Simulation summary

## TiSi2 (No. 63), C49, axes ordered a < c < b, [001] uniaxial tension, transverse and shear stresses relaxed
r2SCAN meta-GGA results
interatomic distance for the most elongated Si–Si neighbor pair under 0% tensile strain: 2.507 Å
interatomic distance for the most elongated Si–Si neighbor pair under 1% tensile strain: 2.516 Å
interatomic distance for the most elongated Si–Si neighbor pair under 2.5% tensile strain: 2.530 Å
interatomic distance for the most elongated Si–Si neighbor pair under 5% tensile strain: 2.556 Å
interatomic distance for the most elongated Si–Si neighbor pair under 7.5% tensile strain: 2.581 Å
interatomic distance for the most elongated Si–Si neighbor pair under 10% tensile strain: 2.606 Å

## ZrC (Fm-3m), Sb migration by the vacancy mechanism, on Zr's site, paired with a vacancy of Zr
r2SCAN meta-GGA results
remark: not checked against measurements
solute–vacancy binding enthalpy at 0 K (positive when the pair is bound): 2.44 eV

## transition state of the gas-phase oxidative addition Ru(dmbd)(CO)2 + PH3 → RuH(dmbd)(PH2)(CO)2, singlet path, step 2 of 2; dmbd: 2,3-dimethylbutadiene
ωB97X-D3(BJ) results
distance between the P and H atoms whose bond is broken in the reaction: 2.10 Å
MBO(P–H) for the bond broken during the reaction: 0.25
r(Ru–P) for the bond made in the reaction: 2.45 Å
Ru–P Mayer BO (bond made in the reaction): 0.79
r(Ru–H) for the bond made in the reaction: 1.60 Å
Ru–H Mayer BO (bond made in the reaction): 0.62

## zinc-blende SiGe (No. 216), point defect Pd_Si, an ordered alloy, charge -1, spin 1/2, about C1 symmetry, nucleus: Ge with 4 Si at 2.40 to 2.41 Å, 6.13 Å from the atom with the most spin
DD-PBE0 on HSE06 geometries results
remark: not the lowest state that a search found; the ground state is unsure; sensitive to the k-mesh
spin density integrated over the atom's Voronoi cell: 0.029 electrons

## amorphous multicomponent oxide with In, Ga and Zn cations in a mole ratio of 2:3:1, In atom (bonded to 5 O at 2.02 to 2.51 Å), defect-free quenched configuration #4
HSE06 on r²SCAN geometries results
remark: such values missed their lab check, which had only other elements; a learned potential made the glass
C_Q(¹¹⁵In): 134 MHz

## CdTe, point defect Mo_Cd, spin state with total moment 2 μB for defect charge +2 and 3 μB for defect charge +1
HSE06 hybrid DFT results
remark: such values missed their lab check
emission FWHM at 0 K for electron capture in charge state +2: 0.12 eV

## amorphous oxide of In and Zn in the atomic ratio 5:1, In atom (bonded to 5 O; to 6 O without the defect; 2.65 Å from the defect) at an O vacancy (charge 0; the missing O was bonded to 4 In; nearest metals In at 1.9 Å, In at 2.3 Å, In at 2.5 Å, In at 2.7 Å and Zn at 3.1 Å)
HSE06 on r²SCAN geometries results
remark: such values missed their lab check, which had only other elements; a learned potential made the glass; it may ionize in a larger cell
C_Q(¹¹⁵In): 289 MHz

## MgZnSe2 (P-4m2), Ag on Mg's site, an ordered alloy
r²SCAN+rVV10 with HSE06 band edges + a polaron self-interaction correction results
remark: less sure for a partly filled d or f shell; may be too deep; the host's gap may be too narrow; this method missed its lab check
acceptor ionization energy (0/−): 1.14 eV
E_CBM - E(0/−): 1.81 eV

## layered hexagonal AlN co-doped with 8.33 cat% Mg and 8.33 cat% Hf, held flat, epitaxially strained to the (0001) plane of the wurtzite phase at +1% biaxial strain, single Al40Mg4Hf4N48 SQS
r²SCAN+rVV10 results
remark: the same calculation in HSE06 missed its lab check
theoretical Eg (counting any defect levels): 2.34 eV

## α-CaF2, point defect Ba_Ca
DD-RSH-CAM results
remark: a charge may not be stable; the host's gap may be too wide
E(−/2−) - E_VBM: 12.83 eV
E_CBM - E(−/2−): 0.51 eV
E(2−/3−) - E_VBM: 12.93 eV
E_CBM - E(2−/3−): 0.41 eV

## amorphous In-Ga oxide (In:Ga = 1:5), In atom (bonded to 5 O; to 6 O without the defect; 2.18 Å from the defect) at an O vacancy (charge +2; the missing O was bonded to 1 In and 2 Ga; nearest metals Ga at 1.9 Å, In at 2.2 Å, Ga at 2.3 Å, Ga at 3.2 Å and Ga at 3.3 Å)
r2SCAN meta-GGA results
remark: not checked against measurements; a learned potential made the glass; without the cell's charged background, about 0.2 eV higher per unit of positive charge; with the core hole its sign may differ
initial-state In 1s core-level shift (CLS) from the mean In binding energy in the defect-free film: 0.39 eV
initial-state contribution to the In 1s binding energy shift, referenced to the same atom with no defect present: 0.33 eV

## bare GaN(10-10), surface N atom (bonded to 3 Ga, and to Si of the adsorbate; level with the adsorbate-free surface's top heavy atom; one of 2 alike) beside reacted trisilylamine (split into H7NSi3 (on N) and 2 × H (on Ga)), coverage 1.01 per nm²
r²SCAN on r²SCAN+rVV10 geometries results
remark: other products may be lower
Bader effective charge of nitrogen in the ground state: -1.89 e
Bader charge on N in the core-hole state, including the charge of the hole: -1.51 e

## rearranged form of amorphous SiO2 with F, one impact of a neutral 5 eV F atom, incident along the normal, on a line that passes 0.56 Å from F 1.4 Å below the top and 0.92 Å from Si 2.3 Å below the top, slab at 0 K
r²SCAN molecular dynamics results
remark: not checked against measurements; one trajectory, not a mean; a learned potential made the glass
relaxed depth of the remaining F relative to the host's highest atom, positive below: 0.6 Å
N_broken, slab bonds still broken between remaining atoms after relaxing: 0.00
number of bonds formed in the slab between the remaining atoms after relaxation: 0.00

## zircon-type ZrSiO4, (N_O–La_Zr) defect complex, charge 0, spin 1, about Cs symmetry, nucleus: Si with 3 O at 1.58 to 1.60 Å and 1 N at 1.79 Å, 1.79 Å from the atom with the most spin
HSE06 hybrid DFT results
remark: the ground state is unsure; the isotropic part lacks core polarization
²⁹Si A-tensor principal component of least magnitude: 23.8 MHz
²⁹Si principal hyperfine coupling constant (intermediate in magnitude): 24.8 MHz
largest-magnitude principal value of the ²⁹Si hyperfine tensor: 24.9 MHz

## Cu on the Si sublattice at the Σ3 (111)[1-10] symmetric tilt GB of CaF2-type NiSi2, solute coverage of one atom per 0.88 nm²
RPBE results
remark: not checked against measurements
Rice-Wang embrittlement energy per solute atom, signed negative for embrittlers and positive for cohesion enhancers, solute at its lowest-energy site on either fracture surface: -1.03 eV

## amorphous In-Ga-Zn oxide (In:Ga:Zn = 10:1:1), O atom (bonded to 2 In, 1 Ga and 1 Zn; 3.20 Å from the defect) at an O vacancy (charge +2; the missing O was bonded to 4 In; nearest metals In at 2.1 Å, In at 2.4 Å, In at 2.4 Å, In at 2.7 Å and In at 3.6 Å)
LAK on r²SCAN geometries results
remark: such values missed their lab check; a learned potential made the glass
oxygen-17 quadrupolar coupling C_Q: -2.06 MHz

## amorphous oxide of Ga and Zn in the atomic ratio 1:2, O atom (of a hydroxyl; neighbours Zn at 2.01 Å (which has 4 O), Zn at 2.04 Å (4 O), Zn at 2.05 Å (4 O); H at 0.969 Å; 0.97 Å from the defect) at interstitial H (charge +1; as a hydroxyl; nearest metals Zn at 2.4 Å, Zn at 2.5 Å, Zn at 2.6 Å, Zn at 3.2 Å and Zn at 3.2 Å)
r²SCAN with a full core hole results
remark: such values missed their lab check; a learned potential made the glass
O K-edge absorption onset shift relative to the same atom without the defect: 1.82 eV
shift of the intensity-weighted mean energy of the O K-edge absorption vs. the same atom with the defect absent: 0.84 eV

## InGaZnO4 (No. 10), (Li_Zn–Al_Zn) defect complex, Ga and Zn ordered in rows, charge +1, spin 1/2, about C1 symmetry, nucleus: Ga with 4 O at 1.84 to 1.89 Å, 2.63 Å from the atom with the most spin
PBEsol on HSE06 geometries results
remark: the isotropic part lacks core polarization
Fermi contact term for ⁶⁹Ga: -26.0 MHz
⁶⁹Ga anisotropic hyperfine parameter b (A∥ = a + 2b): -0.32 MHz

## O diffusion along the Σ27 (115)[1-10] symmetric tilt grain boundary in fcc Cu
DFT (PBEsol) results
remark: the same calculation in r2SCAN missed its lab check
segregation energy relative to the most stable site in bulk Cu (negative = favourable): -0.80 eV

## dimerized Ge(100)-(2×1) with one terminal Ge-H bond per dimer atom, etch step (*Ge)2(*GeH)GeCl + HCl(g) → (*Ge)2GeCl2 + *GeH2 (HCl breaking the Ge-Ge dimer bond), A_cell = 1.28 nm²
r²SCAN+rVV10 results
remark: its k-points omit Γ, so the gap may be too wide
highest occupied level of the slab relative to the vacuum level before reaction: -5.23 eV
lowest unoccupied level of the slab relative to the vacuum level before reaction: -3.83 eV

## interstitial H near the interface of HfO2 on GaN(0001), 4.6 Å into the amorphous HfO2 from interface 2, the N face, (000-1), of GaN against HfO2, bonded to 1 O at charge +1, bonded to 3 Hf at charge -1
TASK results
remark: one site in one model; the H stays a proton, with its electrons on the stack's own atoms; not converged with the cell's size; the same calculation in HSE06 missed its lab check
effective correlation energy U_eff at charge state 0: -2.44 eV

## a-HfO2 on monolayer WSe2, W atom (bonded to 1 H at 1.86 Å and 5 Se at 2.50 to 2.53 Å; bonded to the added H; 3.1 Å into the monolayer WSe2 from the other interface) at a Se vacancy with added 2 H (charge -1; spin moment 1 μB; 2.0 Å into the monolayer WSe2 from the interface) in a stack
HSE06 ΔSCF on HSE06+D3(BJ) geometries results
remark: atoms' shifts narrowly missed their lab check; one small model of the interface; the mean of any spin-split line
W 4f binding energy shift with respect to the same atom without the defect: -0.61 eV

## amorphous oxide of In and Zn in the atomic ratio 1:5, O atom (bonded to 4 Zn at 1.92 to 2.00 Å), defect-free quenched configuration #5
r2SCAN meta-GGA results
remark: such values missed their lab check; a learned potential made the glass
oxygen-17 quadrupolar coupling C_Q: -1.57 MHz
η (EFG): 0.77

## β-SiC, point defect Cr_Si, 3C polytype, charge +1, spin 1/2, about D2d symmetry, nucleus: Si with 4 C at 1.88 to 1.90 Å, 3.1 Å from the atom with the most spin, mean of 8 alike
PBEsol on HSE06 geometries results
remark: the isotropic part lacks core polarization
²⁹Si isotropic hf coupling (Axx + Ayy + Azz)/3: -28.2 MHz
b(²⁹Si) (A∥ = a + 2b): -2.00 MHz

## hydroxylated rutile SnO2(110) with 4.7 terminal and 4.7 bridging OH per nm², O atom (in C2H3O2; bonded to C, and to Sn of the surface) of the adsorbed product of the step OH* + AcOH → OAc* + H2O, 0.78 nm⁻² coverage
PBEsol ΔSCF on r²SCAN+rVV10 geometries results
remark: not checked against measurements; the product may have lower forms
O 1s binding energy minus that of O bonded to C in gaseous AcOH: -1.15 eV

## MoSi2 (I4/mmm), interstitial Mn
PBEsol on r²SCAN geometries results
remark: not checked against measurements; may not be converged with the cell's size
solution energy of Mn relative to bulk Mn: 4.54 eV

## ZnSe (F-43m) with Na replacing 3.12% of the Zn atoms (6.9×10²⁰ cm⁻³), periodic dopants in charge state q = 0, undoped lattice parameters from r2SCAN, w/o SOC
r2SCAN meta-GGA results
remark: not checked against measurements
free-hole density normalized to the dopant density (p/N_dop): 1

## a single S adatom on Re(0001)
r²SCAN+rVV10 results
remark: not checked against measurements
adatom adsorption energy, E_ads = E(slab+atom) − E(slab) − E(atom): -6.038 eV

## pristine α-Al2O3(0001), reaction AlCl3* + en(g) → AlCl3(en)* (en = ethylenediamine) at a top Al atom (originally bonded to 3 O), 1.37 nm² slab cell
ωB97M-V//r²SCAN+rVV10 results
remark: not checked against measurements; a state may be metastable
reaction energy for uptake of the ligand: -0.03 eV

## amorphous In2O3, In atom (bonded to 5 O at 2.03 to 2.42 Å), defect-free quenched configuration #6
HSE06 on r²SCAN geometries results
remark: such values missed their lab check, which had only other elements; a learned potential made the glass
C_Q(¹¹⁵In): 142 MHz

## fluorinated monoclinic ZrO2(-111), with 18.0 F per nm², reaction Zr* + 4 F* + 3 HNMe2(g) → Zr vacancy + ZrF(NMe2)3(g) + 3 HF(g) at a top Zr atom (originally bonded to 6 F; already out on the surface, 6.4 Å from its lattice site), in a rebuilt form of the surface, 1.33 nm² cell
rev-vdW-DF2//r²SCAN+rVV10 results
remark: r2SCAN+rVV10 missed its lab check on which materials etch; the last uptake includes an O atom's return to its site; the surface has many rebuilt forms, and lower ones may exist; the surface is metastable, as it has a lower form
overall energy of reaction per atom etched: 5.41 eV

## NbC (No. 225), vacancy-mediated Cr diffusion, substituting for Nb, as a complex with a vacant Nb site
optB86b-vdW on r²SCAN geometries results
remark: not checked against measurements
solute–vacancy binding enthalpy at 0 K (positive when the pair is bound): 0.08 eV